DFT results

ZnRh, (110) thin film, about 10 Å thick, with Au for the outermost Rh / GGA-PBEsol / mean nearest-neighbor separation: 2.563 Å / thickness between the outermost atoms: 8.645 Å / distance from a substituent to the closest unsubstituted atom of the slab: 2.575 Å
trigonal TaHfTiSe₆ (P3m1), neutral v(Se) defect (site 3 of 6), 36-atom cell / TM / average DOS within approximately ±0.4 eV of the Fermi level: 0.486 states/eV per atom
tetragonal Al₄RhSrSi₂ (P4/mmm), Hg(Al) defect, 1 in 16 / GGA-PBEsol / energy of substitution: 0.85 eV
tetragonal SnCdNaKS₄ (I4̄), (100) surface plane, 17.4 Å film / HSE / calculated band gap E_g: 2.92 eV
cubic GaInNi₆N (F4̄3m) / LDA (remark: doubtful: it includes the strain energy of another functional's geometry) / ΔE_mix vs. Fm3̄m Ni₆In₂N and Fm3̄m Ni₆Ga₂N: 14.72 meV atom⁻¹
HfNbO4 (P-421m) / AM05 / average DOS within approximately ±0.4 eV of the Fermi level: 0.568 states/eV per atom
RbLiCl2 (Cmcm), (100) surface, 6.1 Å film / GGA-PBEsol / calculated lowest direct bandgap: 4.500 eV
monoclinic V₂CdCaO₇ (C2) / HSE / volume: 14.5 Å³ per atom
MnPSe4 (C2/m), As substituting for Se (next to 1 Mn and 2 P), 1 in 24 / r2SCAN+rVV10 / average DOS within approximately ±0.4 eV of the Fermi level: 0.300 states/eV per atom / spin polarization near E_F: 4.83 % / total spin magnetic moment of the cell: 14.64 μB / largest atomic spin magnetic moment: 3.215 μB
orthorhombic CaBa₃Te₄ (Cmmm), neutral Oᵢ defect, 32-atom cell, from the pure elements / SevenNet-l3i5 (machine-learned potential) / defect formation enthalpy ΔH_f: -1.52 eV
rhombohedral Ti₂CSb (R3̄m), (112̄0) surface plane, 6.4 Å film / r2SCAN+rVV10 / surface energy σ: 1.92 J/m2
tetragonal AuSc₅Mg₄ (P4/mmm) / r²SCAN / lattice constant a: 3.544 Å / length of lattice vector c: 17.73 Å
tetragonal TiZrHf₂O₈ (P4̄2m), Nb(Ti) defect, 1 in 4 / r²SCAN / total spin magnetic moment of the cell: 1 μB / largest atomic spin magnetic moment: 0.537 μB
Pd8AuZn2 (C2/m), (100) surface, 13.1 Å film / GGA-PBEsol / surface energy σ: 1.82 J/m2
CuBC4N4 (P-43m), Ir substituting for Cu, 1 in 4 / MACE-MPA-0 (machine-learned potential) / energy of substitution: 1.74 eV
Ba3In4Ge2 (C2/m) / HSE (remark: doubtful: it includes the strain energy of another functional's geometry) / E_form: -0.52 eV per atom
tetragonal Cr₂La₃N₆ (I4/mmm), (101) surface plane, 11.2 Å film / GGA-PBEsol / surface energy σ: 1.21 J/m2
rhombohedral cadmium cyanamide (CdCN₂) (R3̄m), Ru(Cd) defect, 1 in 8 / r²SCAN / lattice constant a: 3.503 Å / length of lattice vector c: 14.46 Å / average distance from the dopant site to its 6 nearest neighbors: 2.172 Å / relative variation of the volume per atom: -3.076 %
rock-salt PbSe (Fm-3m), Gd substituting for Pb, 1 in 16 / GGA-PBEsol (remark: doubtful) / energy of substitution: -2.86 eV
monoclinic Co₇V₃ (C2/m), (100) surface plane, 12.4 Å film / LDA (remark: doubtful: it includes the strain energy of another functional's geometry) / surface energy σ: 3.60 J/m2
Cs2CaZn2S4 (C2/m) / HSE / VRH shear modulus G: 18.03 GPa / isotropic Young's modulus in the Voigt–Reuss–Hill (VRH) scheme: 45.03 GPa / VRH Poisson's ratio: 0.249 / longitudinal acoustic velocity (polycrystalline average): 3.740 km s⁻¹ / polycrystalline transverse sound velocity: 2.162 km s⁻¹ / Debye temperature from elastic wave velocities: 238.1 K
tetragonal Ni₂PtMo (I4/mmm), neutral v(Ni) defect, 32-atom cell, from the pure elements / r²SCAN / defect formation enthalpy ΔH_f: 1.59 eV
Ca3Ni4In4, (001) film, about 8 Å thick (on the ordered crystal's own axes), with Tl for the outermost In / LDA / WF: 4.03 eV
tetragonal Ru₄VGe₃ (I4/mmm), (100) surface plane, 4.2 Å film / GGA-PBEsol / WF: 4.90 eV
orthorhombic PdZrSb (Pnma) / LDA / average DOS within approximately ±0.4 eV of the Fermi level: 0.526 states/eV per atom
sodium tin bromide (NaSnBr₃), two-dimensional crystal / r2SCAN+D3(BJ)+SOC / electron affinity χ: 3.86 eV
tetragonal AuPd₂Ca₃ (P4/mmm), (110) surface plane, 7.4 Å film / HSE / average DOS within approximately ±0.2 eV of the Fermi level: 0.272 states/eV per atom
cubic AlCu₂Pd (F4̄3m), (110) surface plane, 4.2 Å film / GGA-PBEsol / WF: 4.81 eV
monoclinic Pb₄Ru₄Y₃LaSi₄ (Cm) / r²SCAN / calculated band gap E_g: 0.00 eV
W5RuPt4 (P4/mmm), (110) surface, 7.7 Å film / HSE / WF: 4.70 eV
tetragonal Mn₂BaAs₂O (P4/mmm), neutral v(Mn) defect, 24-atom cell / HSE / average DOS within approximately ±0.4 eV of the Fermi level: 0.262 states/eV per atom / spin polarization near E_F: 1.92 % / total spin magnetic moment of the cell: 4.713 μB / largest atomic spin magnetic moment: 3.822 μB
half-Heusler MgCuSb (F-43m) / r²SCAN / lattice constant a: 6.186 Å; vs experiment: a = 6.15 Å